Relaxed structures from a DFT study of interstitial Li at the threading mixed (a+c) dislocation in AlN (P63mc)

They can include metastable forms and reference structures, such as a clean host or a free molecule. Learned potentials proposed many of the starting structures, and made any amorphous part.

The defect in the dipole's cell (Al336LiN336, net moment 1 μB), relaxed in r2SCAN:
673
Lattice="18.421 -18.8895 1.8583 18.7425 18.8895 -2.6399 0 0 9.9566" pbc="T T T"
N 22.906 11.657 -1.537
Al 27.485 7.237 -1.411
N 16.735 11.736 -1.442
N 19.85 11.696 -1.406
Al 25.941 9.857 -1.268
N 21.586 14.376 -1.259
N 18.52 14.417 -1.199
N 15.414 14.473 -1.228
Al 24.436 7.208 -1.081
Al 13.507 9.942 -1.134
Al 26.067 4.576 -1.049
Al 15.114 7.208 -0.992
Al 22.881 9.873 -0.994
Al 24.471 12.524 -1.012
Al 18.263 7.214 -0.879
Al 21.37 7.202 -0.909
Al 16.667 9.915 -0.922
Al 19.796 9.894 -0.878
Al 15.172 12.631 -0.866
N 20.413 17.101 -0.944
N 17.335 17.154 -0.906
Al 27.893 2.01 -0.758
Al 16.833 4.52 -0.799
Al 19.957 4.52 -0.773
Al 23.035 4.52 -0.848
Al 18.323 12.597 -0.76
Al 21.422 12.57 -0.804
Al 24.847 1.846 -0.691
Al 29.591 -0.523 -0.558
Al 34.523 0.995 -0.595
Al 31.446 1.201 -0.591
Al 18.676 1.823 -0.587
Al 21.765 1.819 -0.617
Al 17.019 15.331 -0.518
Al 20.106 15.286 -0.541
Al 26.65 -0.814 -0.432
N 31.832 4.637 -0.317
Al 18.928 18.011 -0.234
Al 9.447 0.46 -0.071
Al 33.402 3.695 -0.08
N 30.451 -4.309 0.03
Al 28.646 -3.49 0.018
N 7.098 4.418 -0.013
Al 6.563 0.784 0.062
Al 3.51 0.872 0.079
Al 13.178 -3.68 0.232
N 28.982 4.626 0.337
N 8.834 7.1 0.297
Al 5.435 3.542 0.394
N 10.399 9.909 0.444
Al 30.368 -6.174 0.544
N 10.38 4.276 0.481
N 27.437 7.248 0.466
N 8.727 -4.666 0.636
Al 8.625 3.441 0.604
N 25.9 9.882 0.616
Al 11.769 -6.372 0.708
Al 7.194 6.211 0.699
N 11.967 7.124 0.654
N 7.18 -7.276 0.795
Al 30.537 3.831 0.769
N 26.054 4.554 0.832
N 24.416 7.21 0.805
N 13.524 9.952 0.782
Al 29.013 6.396 0.883
N 15.129 7.201 0.92
N 22.856 9.889 0.898
N 24.419 12.563 0.875
Al 10.258 -9.02 0.977
Al 10.28 -3.87 1.003
N 32.684 -1.58 0.989
N 13.678 4.42 0.964
N 23.042 4.509 1.044
Al 10.364 6.133 1.042
N 18.272 7.212 1.024
N 21.367 7.202 0.986
Al 27.472 9.006 1.039
N 16.672 9.928 0.985
N 19.786 9.906 1.02
N 15.165 12.661 1.036
N 27.939 1.936 1.118
N 16.853 4.502 1.109
N 19.972 4.509 1.127
N 18.299 12.62 1.142
N 21.384 12.599 1.091
Al 8.751 -6.413 1.206
N 5.837 -4.575 1.176
Al 32.321 -3.418 1.163
N 24.865 1.825 1.209
Al 11.933 8.983 1.198
N 29.567 -0.572 1.324
N 34.507 1.037 1.311
N 31.426 1.369 1.282
N 12.501 1.62 1.327
N 15.602 1.77 1.309
N 18.695 1.806 1.315
N 21.783 1.805 1.284
Al 25.981 6.342 1.306
Al 27.61 3.723 1.392
Al 13.555 6.268 1.42
Al 24.412 8.984 1.373
Al 13.502 11.798 1.385
N 20.042 15.324 1.356
N 16.939 15.358 1.373
N 7.803 -1.967 1.503
N 20.504 -0.903 1.513
N 23.58 -0.896 1.485
N 26.635 -0.831 1.455
Al 12.158 3.449 1.539
Al 22.927 6.306 1.543
Al 15.076 9.032 1.473
N 4.742 -1.834 1.619
N 11.319 -1.329 1.631
N 14.346 -0.99 1.63
N 17.426 -0.913 1.558
Al 24.607 3.63 1.632
Al 16.713 6.321 1.601
Al 19.839 6.313 1.636
Al 18.226 9.015 1.596
Al 21.337 8.989 1.562
Al 16.702 11.726 1.636
Al 22.92 11.652 1.552
N 22.323 -14.388 1.717
N 19.205 -14.34 1.738
Al 7.397 -3.747 1.736
N 19.222 -3.611 1.737
N 22.306 -3.615 1.701
N 25.415 -3.59 1.725
Al 34.291 -0.799 1.679
Al 15.318 3.59 1.715
Al 21.545 3.612 1.744
Al 19.841 11.685 1.673
N 18.873 18.052 1.662
Al 31.323 -0.555 1.797
N 9.417 0.491 1.792
Al 18.447 3.618 1.771
N 33.378 3.782 1.79
Al 21.564 14.357 1.824
Al 15.265 14.46 1.753
N 16.141 -14.279 1.897
N 20.925 -11.69 1.871
N 24.074 -11.74 1.926
N 22.537 -9.025 1.921
N 20.922 -6.319 1.858
N 24.044 -6.327 1.884
N 16.163 -3.631 1.855
N 28.591 -3.497 1.915
Al 23.363 0.918 1.918
Al 26.459 0.989 1.865
Al 29.556 1.298 1.91
Al 18.473 14.39 1.867
Al 18.861 -17.974 1.976
N 17.825 -11.651 1.972
N 19.419 -8.996 1.951
N 25.682 -9.038 2.037
N 17.831 -6.311 1.951
N 27.195 -6.291 2.036
Al 4.415 -3.642 1.997
N 6.569 0.822 1.952
Al 14.125 0.841 2.006
N 3.523 0.899 1.977
Al 17.191 0.903 1.983
Al 20.274 0.909 1.96
N 16.333 -8.987 2.125
N 13.15 -3.756 2.098
Al 25.164 -1.767 2.147
Al 28.245 -1.649 2.117
Al 33.036 1.996 2.076
Al 20.383 17.075 2.13
Al 20.735 -15.294 2.226
N 14.755 -11.624 2.245
N 14.773 -6.343 2.179
Al 19.002 -1.8 2.194
Al 22.079 -1.799 2.156
Al 11.177 0.529 2.176
Al 17.303 17.119 2.163
Al 17.664 -15.256 2.312
Al 15.939 -1.821 2.275
Al 9.489 -1.475 2.334
Al 6.356 -1.013 2.288
N 5.455 3.575 2.301
Al 22.47 -12.617 2.425
N 13.263 -8.978 2.444
N 30.396 -6.185 2.429
Al 17.726 -4.507 2.441
Al 20.788 -4.508 2.355
Al 23.888 -4.5 2.356
Al 27.02 -4.441 2.434
Al 12.897 -1.966 2.393
Al 3.262 -0.921 2.356
Al 19.369 -12.582 2.454
Al 20.975 -9.905 2.505
Al 24.096 -9.933 2.545
Al 19.394 -7.202 2.513
Al 22.49 -7.215 2.475
N 8.639 3.444 2.494
N 30.42 3.744 2.543
Al 16.312 -12.542 2.645
Al 17.894 -9.883 2.614
Al 25.628 -7.205 2.57
N 11.717 -6.344 2.586
Al 14.714 -4.552 2.648
N 7.221 6.226 2.608
N 11.72 -11.605 2.662
Al 27.24 -9.946 2.74
Al 16.338 -7.206 2.685
Al 8.199 1.602 2.653
Al 5.12 1.747 2.666
Al 2.039 1.802 2.679
Al 28.782 -7.128 2.846
N 10.15 -3.66 2.773
Al 31.971 4.63 2.81
N 28.951 6.383 2.758
Al 14.834 -9.863 2.875
N 10.207 -8.998 2.856
N 27.424 8.988 2.922
Al 13.282 -12.505 3.028
Al 13.296 -7.211 3.007
Al 30.298 -4.325 2.958
N 32.154 -3.472 3.035
N 10.42 6.133 2.965
N 8.693 -6.361 3.084
Al 11.707 -4.555 3.103
Al 7.102 4.38 3.05
N 11.971 8.974 3.115
N 25.93 6.313 3.192
Al 11.788 -9.859 3.264
N 27.522 3.661 3.257
N 13.584 6.254 3.331
N 24.376 8.968 3.262
N 13.52 11.848 3.3
N 12.143 3.457 3.432
Al 29.06 4.644 3.421
N 22.889 6.284 3.437
Al 8.804 7.092 3.36
N 15.091 9.041 3.382
N 22.905 11.657 3.441
Al 10.266 -7.249 3.451
N 24.546 3.597 3.523
N 16.709 6.311 3.506
N 19.815 6.299 3.536
N 18.223 9.019 3.499
N 21.319 8.984 3.457
Al 10.365 9.917 3.512
N 16.715 11.756 3.545
N 7.293 -3.662 3.6
N 34.232 -0.782 3.564
N 15.298 3.569 3.622
N 21.498 3.584 3.643
Al 10.422 4.307 3.566
Al 27.479 7.247 3.566
N 19.846 11.697 3.572
N 31.304 -0.579 3.658
N 18.413 3.595 3.675
Al 11.948 7.142 3.714
Al 25.938 9.861 3.71
N 21.589 14.376 3.716
N 15.395 14.54 3.695
Al 8.845 -4.624 3.755
N 23.315 0.888 3.82
N 26.42 0.969 3.769
N 29.53 1.262 3.795
Al 13.488 9.979 3.828
N 18.529 14.415 3.767
N 18.865 -17.947 3.876
Al 7.226 -7.258 3.892
N 4.341 -3.595 3.888
N 14.098 0.805 3.901
N 17.154 0.87 3.882
N 20.229 0.879 3.862
Al 26.062 4.577 3.925
Al 24.433 7.21 3.896
N 25.106 -1.796 4.05
N 28.152 -1.677 3.984
N 33.008 2.033 3.954
Al 13.654 4.465 4.024
Al 15.108 7.22 3.982
Al 22.879 9.873 3.984
Al 24.47 12.525 3.966
N 20.418 17.102 4.031
N 20.748 -15.27 4.128
N 18.955 -1.833 4.092
N 22.028 -1.829 4.057
Al 32.63 -1.707 4.057
N 11.157 0.559 4.051
Al 23.031 4.522 4.13
Al 18.259 7.219 4.098
Al 21.367 7.203 4.069
Al 16.656 9.929 4.053
Al 19.793 9.895 4.099
Al 15.145 12.686 4.086
N 17.349 17.164 4.068
N 17.665 -15.228 4.206
N 15.895 -1.86 4.171
N 9.432 -1.374 4.235
N 6.295 -0.959 4.19
Al 27.913 2.006 4.215
Al 16.831 4.524 4.178
Al 19.954 4.522 4.205
Al 18.32 12.6 4.216
Al 21.421 12.571 4.172
N 22.48 -12.598 4.327
Al 5.848 -4.596 4.274
N 17.676 -4.536 4.334
N 20.739 -4.534 4.253
N 23.819 -4.532 4.258
N 26.866 -4.509 4.314
N 12.877 -2.021 4.271
N 3.202 -0.875 4.255
Al 31.379 1.195 4.342
Al 24.837 1.856 4.292
N 19.366 -12.565 4.35
N 20.965 -9.901 4.404
N 19.362 -7.215 4.408
N 22.469 -7.23 4.377
Al 29.554 -0.588 4.447
Al 34.489 0.971 4.367
Al 12.502 1.687 4.397
Al 15.586 1.801 4.384
Al 18.673 1.825 4.391
Al 21.758 1.823 4.363
Al 17.059 15.341 4.437
Al 20.116 15.287 4.432
N 16.297 -12.517 4.53
N 17.87 -9.877 4.506
N 24.1 -9.934 4.451
N 25.614 -7.233 4.481
N 14.649 -4.587 4.531
Al 26.603 -0.792 4.541
N 8.146 1.665 4.544
Al 17.38 -17.038 4.604
N 16.293 -7.218 4.573
Al 7.75 -2.04 4.602
Al 17.409 -0.889 4.637
Al 20.48 -0.885 4.592
Al 23.548 -0.874 4.567
N 1.99 1.844 4.577
N 5.076 1.793 4.565
N 27.263 -9.963 4.657
N 29.927 -4.373 4.719
Al 4.71 -1.864 4.697
Al 11.291 -1.206 4.726
Al 14.333 -0.946 4.706
N 31.922 4.721 4.669
Al 18.942 18.016 4.744
Al 19.245 -14.373 4.82
Al 22.346 -14.417 4.792
N 14.799 -9.86 4.759
N 28.787 -7.163 4.762
Al 19.203 -3.594 4.818
Al 22.266 -3.598 4.781
Al 25.325 -3.571 4.816
N 13.251 -12.49 4.904
Al 20.942 -11.702 4.95
N 13.237 -7.236 4.89
Al 20.913 -6.306 4.935
Al 16.162 -3.604 4.941
Al 28.304 -3.485 4.851
Al 9.445 0.46 4.908
Al 33.418 3.689 4.897
Al 16.211 -14.313 4.988
Al 24.07 -11.75 4.996
Al 19.433 -8.993 5.032
Al 22.533 -9.022 4.996
Al 17.839 -6.295 5.034
Al 24.017 -6.311 4.954
N 11.621 -4.634 4.97
Al 6.56 0.784 5.04
N 7.099 4.419 4.966
Al 17.868 -11.662 5.06
N 11.741 -9.874 5.144
Al 25.66 -9.035 5.107
Al 27.141 -6.256 5.111
Al 3.505 0.871 5.056
Al 16.368 -8.977 5.213
Al 13.177 -3.678 5.21
Al 14.825 -11.624 5.333
N 10.208 -7.278 5.329
Al 14.797 -6.319 5.273
N 28.956 4.698 5.281
N 8.837 7.105 5.278
Al 5.435 3.542 5.372
N 27.429 7.27 5.447
N 10.41 9.93 5.43
Al 13.312 -8.982 5.539
Al 30.279 -6.04 5.49
N 10.38 4.278 5.46
N 8.727 -4.665 5.614
Al 8.625 3.442 5.583
Al 30.551 4.004 5.614
N 11.968 7.127 5.633
N 25.897 9.889 5.594
Al 11.769 -6.37 5.685
Al 7.197 6.214 5.678
N 13.537 9.946 5.747
Al 11.786 -11.618 5.758
N 7.178 -7.273 5.772
N 26.048 4.568 5.806
N 24.412 7.215 5.783
N 13.678 4.42 5.942
Al 29.008 6.441 5.86
N 15.13 7.198 5.895
N 22.855 9.89 5.876
N 24.42 12.565 5.853
Al 10.256 -9.017 5.952
Al 10.28 -3.869 5.979
N 32.715 -1.531 5.985
N 23.042 4.512 6.022
Al 10.366 6.135 6.02
N 18.272 7.211 6.001
N 21.366 7.202 5.965
Al 27.469 9.022 6.02
N 16.674 9.925 5.961
N 19.788 9.904 5.998
N 15.195 12.698 6.007
Li 30.095 -2.95 6.11
N 28.017 1.976 6.109
N 16.853 4.501 6.086
N 19.972 4.509 6.105
N 18.313 12.623 6.12
N 21.389 12.599 6.069
Al 8.749 -6.412 6.183
N 5.838 -4.575 6.153
N 31.427 1.345 6.247
N 24.881 1.838 6.191
Al 11.94 8.986 6.172
N 29.654 -0.894 6.251
N 34.527 1.05 6.271
N 12.501 1.62 6.305
N 15.603 1.77 6.288
N 18.697 1.806 6.294
N 21.787 1.807 6.263
Al 25.978 6.353 6.283
N 20.076 15.327 6.331
N 17.04 15.371 6.343
Al 32.575 -3.298 6.443
N 26.62 -0.787 6.433
Al 27.614 3.763 6.35
Al 13.556 6.267 6.398
Al 24.411 8.988 6.352
Al 13.559 11.759 6.355
N 17.329 -17.001 6.498
N 7.804 -1.966 6.481
N 17.425 -0.913 6.537
N 20.502 -0.902 6.492
N 23.572 -0.89 6.464
Al 12.159 3.449 6.517
Al 22.927 6.307 6.521
Al 15.084 9.022 6.45
Al 21.338 8.988 6.54
Al 22.923 11.652 6.53
N 4.744 -1.833 6.596
N 11.319 -1.328 6.608
N 14.345 -0.989 6.608
Al 24.61 3.638 6.612
Al 16.715 6.318 6.579
Al 19.839 6.312 6.614
Al 18.23 9.011 6.574
Al 16.721 11.717 6.605
N 18.9 18.06 6.641
N 22.323 -14.389 6.696
N 19.206 -14.343 6.716
Al 7.397 -3.747 6.713
N 19.217 -3.61 6.717
N 22.29 -3.614 6.683
N 25.365 -3.587 6.72
N 28.321 -3.4 6.715
Al 34.327 -0.766 6.652
Al 15.319 3.59 6.694
Al 18.447 3.618 6.75
Al 21.546 3.613 6.723
Al 19.849 11.681 6.651
N 20.926 -11.691 6.85
N 20.921 -6.319 6.837
N 16.162 -3.63 6.833
Al 31.298 -0.502 6.782
N 9.418 0.491 6.77
Al 26.506 1.022 6.835
N 33.377 3.761 6.77
Al 15.487 14.437 6.848
Al 21.584 14.355 6.804
N 16.152 -14.279 6.873
N 24.075 -11.739 6.905
N 19.421 -8.996 6.929
N 22.538 -9.026 6.9
N 17.832 -6.308 6.929
N 24.039 -6.326 6.862
N 6.569 0.823 6.929
Al 20.277 0.91 6.939
Al 23.376 0.923 6.895
Al 18.533 14.388 6.855
Al 18.847 -17.979 6.951
N 17.831 -11.65 6.951
N 25.685 -9.034 7.018
N 27.192 -6.268 7.028
Al 4.418 -3.642 6.974
Al 14.125 0.841 6.985
N 3.525 0.9 6.954
Al 17.192 0.903 6.962
Al 29.735 1.817 7.03
Al 33.054 1.974 7.034
N 16.341 -8.978 7.103
N 13.15 -3.755 7.076
Al 22.078 -1.797 7.136
Al 25.164 -1.755 7.121
Al 28.199 -1.637 7.102
Al 17.344 17.13 7.149
Al 20.402 17.076 7.112
Al 20.734 -15.297 7.204
N 14.778 -11.597 7.218
N 14.775 -6.339 7.157
Al 19.001 -1.799 7.173
Al 11.177 0.53 7.154
Al 17.665 -15.263 7.288
Al 20.781 -4.508 7.336
Al 23.872 -4.501 7.342
Al 15.938 -1.82 7.254
Al 9.49 -1.476 7.313
Al 6.357 -1.012 7.266
Al 3.266 -0.92 7.333
N 5.456 3.576 7.28
Al 19.371 -12.584 7.433
Al 22.472 -12.617 7.404
N 13.27 -8.97 7.423
Al 17.724 -4.505 7.421
Al 27.02 -4.412 7.442
Al 12.897 -1.965 7.371
N 30.381 3.67 7.386
Al 20.976 -9.906 7.483
Al 24.098 -9.931 7.523
Al 19.394 -7.202 7.491
Al 22.49 -7.216 7.452
Al 25.631 -7.199 7.544
N 30.461 -6.125 7.465
N 8.64 3.445 7.473
Al 16.318 -12.541 7.62
N 11.732 -11.588 7.642
Al 17.896 -9.882 7.592
N 11.718 -6.341 7.564
Al 14.714 -4.549 7.626
Al 8.199 1.603 7.632
Al 5.121 1.748 7.644
N 7.222 6.229 7.587
Al 27.247 -9.935 7.718
Al 16.34 -7.202 7.664
Al 2.043 1.804 7.657
N 28.962 6.354 7.742
N 10.207 -8.991 7.834
Al 28.808 -7.091 7.816
N 10.152 -3.658 7.75
Al 31.953 4.568 7.776
Al 14.844 -9.848 7.854
N 10.421 6.133 7.943
N 27.428 8.981 7.902
Al 13.314 -12.451 8.014
Al 13.298 -7.205 7.985
Al 7.102 4.382 8.028
N 8.694 -6.358 8.062
Al 11.708 -4.552 8.081
N 11.98 8.969 8.09
Al 11.791 -9.843 8.24
Al 30.86 -4.394 8.191
N 27.531 3.665 8.227
N 25.933 6.31 8.169
N 24.377 8.967 8.241
N 32.497 -3.352 8.286
N 13.586 6.251 8.309
Al 8.806 7.095 8.337
N 13.582 11.782 8.268
Al 10.267 -7.244 8.428
N 12.143 3.456 8.41
Al 29.08 4.622 8.433
N 22.892 6.282 8.416
N 15.105 9.021 8.362
N 21.322 8.983 8.436
N 34.3 -0.731 8.543
N 24.554 3.594 8.504
Al 10.421 4.307 8.544
N 16.713 6.305 8.485
N 19.819 6.296 8.514
N 18.231 9.011 8.476
Al 10.376 9.915 8.486
N 7.297 -3.66 8.578
N 15.299 3.568 8.601
N 21.502 3.582 8.622
Al 8.848 -4.622 8.733
N 31.337 -0.543 8.655
N 26.439 0.955 8.74
N 18.416 3.592 8.653
Al 11.949 7.137 8.693
N 20.234 0.877 8.84
N 23.325 0.884 8.797
N 29.582 1.35 8.823
N 18.871 -17.943 8.853
Al 7.226 -7.253 8.871
N 4.352 -3.594 8.865
N 14.099 0.805 8.88
N 17.157 0.869 8.861
N 33.036 2.037 8.921
N 22.047 -1.83 9.037
N 25.148 -1.796 9.026
N 28.254 -1.696 9.017
N 11.158 0.558 9.029
Al 13.654 4.462 9.003
N 20.749 -15.268 9.106
N 15.898 -1.861 9.15
N 18.963 -1.834 9.072
Al 32.727 -1.602 9.065
N 17.666 -15.224 9.183
N 20.76 -4.532 9.235
N 23.883 -4.525 9.248
N 12.878 -2.022 9.249
N 9.434 -1.375 9.214
N 6.3 -0.957 9.168
N 3.213 -0.872 9.233
N 19.365 -12.563 9.329
N 22.481 -12.595 9.306
Al 5.854 -4.596 9.253
N 17.682 -4.537 9.314
N 20.967 -9.899 9.382
N 24.106 -9.927 9.43
N 19.366 -7.214 9.387
N 22.48 -7.224 9.356
N 27.09 -4.454 9.374
Al 12.503 1.686 9.375
Al 15.587 1.799 9.363
N 16.29 -12.523 9.507
N 17.868 -9.879 9.485
N 25.639 -7.214 9.457
N 14.65 -4.589 9.509
Al 23.574 -0.88 9.543
N 8.149 1.666 9.522
N 5.08 1.794 9.543
Al 17.391 -17.032 9.58
N 27.271 -9.953 9.633
N 16.292 -7.223 9.553
Al 7.752 -2.04 9.581
Al 17.414 -0.89 9.615
Al 20.491 -0.888 9.57
N 1.999 1.847 9.555
N 14.792 -9.876 9.741
N 28.835 -7.139 9.729
Al 4.718 -1.864 9.676
Al 11.292 -1.207 9.705
Al 14.335 -0.947 9.685
Al 19.245 -14.371 9.798
Al 22.346 -14.415 9.77
Al 19.214 -3.595 9.796
Al 22.299 -3.599 9.758
Al 25.426 -3.566 9.784
N 13.236 -12.532 9.894
Al 20.942 -11.7 9.928
N 13.237 -7.24 9.869
Al 20.919 -6.306 9.914
Al 24.033 -6.309 9.936
N 11.621 -4.635 9.949
Al 16.165 -3.606 9.92
Al 16.205 -14.319 9.966
Al 17.863 -11.664 10.037
Al 24.071 -11.746 9.974
Al 19.433 -8.993 10.011
Al 22.535 -9.019 9.975
Al 17.839 -6.298 10.013
N 11.741 -9.884 10.121
Al 25.667 -9.027 10.085
Al 27.179 -6.257 10.089
Al 16.363 -8.984 10.194
Al 14.815 -11.645 10.32
N 10.208 -7.281 10.308
Al 14.796 -6.321 10.252
Al 13.31 -8.987 10.519
Al 11.786 -11.627 10.744
N 17.348 -16.988 11.478
